Computed values

## hexagonal yttrium disilicide, +2% (0001) biaxial strain
PBEsol results
ε⊥ (normal to the (0001) plane): -1.345 %

## Si5Ge3Sn2 [R3m, No. 160], +0.75% (0001) biaxial strain
PBE results
ε⊥ (normal to the (0001) plane): -0.319 %

## TaWCo3Cu [R3m, No. 160], +1% (0001) biaxial strain
LDA results
ε⊥ (normal to the (0001) plane): -0.769 %

## YScB2O6 [R-3], +1% biaxial strain in the (0001) plane
PBE results
ε⊥ (normal to the (0001) plane): -1.133 %

## WMoTe4 [P-6m2, No. 187], -1.5% (0001) biaxial strain
rev-vdW-DF2 results
ε⊥ (normal to the (0001) plane): 0.748 %

## CoPt3Al6 [P3m1], +2.4% biaxial strain in the (0001) plane
PBEsol results
ε⊥ (normal to the (0001) plane): -1.530 %

## ilmenite sodium antimonate [R-3, No. 148], -0.5% (0001) biaxial strain
PBEsol results
ε⊥ (normal to the (0001) plane): 0.304 %

## MgCdGeSiO6 [R3], -3% biaxial strain in the (0001) plane
r2SCAN results
ε⊥ (normal to the (0001) plane): 2.113 %

## In2Ga2Se3Te [P3m1, No. 156], -0.8% (0001) biaxial strain
r2SCAN+D3(BJ) results
ε⊥ (normal to the (0001) plane): 0.422 %

## Mg7Li [P-6m2, No. 187], -0.5% (0001) biaxial strain
PBEsol results
ε⊥ (normal to the (0001) plane): 0.229 %

## Ru2Rh3Co3 [P3m1, No. 156], +1% (0001) biaxial strain
PBEsol results
ε⊥ (normal to the (0001) plane): -0.575 %

## Y2Sc2InN5 [R3m, No. 160], +1.5% (0001) biaxial strain
PBEsol results
ε⊥ (normal to the (0001) plane): -0.808 %

## GST124 [R3m, No. 160], -1.5% (0001) biaxial strain
rev-vdW-DF2 results
ε⊥ (normal to the (0001) plane): 1.779 %

## Hf2ZrS6 [R-3, No. 148], +1% (0001) biaxial strain
PBE+D3(BJ) results
ε⊥ (normal to the (0001) plane): -0.400 %

## Ge2Si3C3Sn2 [P3m1, No. 156], +1.5% (0001) biaxial strain
rev-vdW-DF2 results
ε⊥ (normal to the (0001) plane): -0.461 %

## NiBNP [P-6m2, No. 187], +2.4% (0001) biaxial strain
rev-vdW-DF2 results
ε⊥ (normal to the (0001) plane): -2.936 %